Si substitution for Al at the (112)[1-10] symmetric tilt GB in CuAl2 (θ phase), substituting for Al 2.2 Å from the boundary plane, one solute atom per 0.83 nm² / r²SCAN (remark: not checked against measurements) / ΔE_seg from a substitutional site in bulk CuAl2 (negative = attractive): 0.05 eV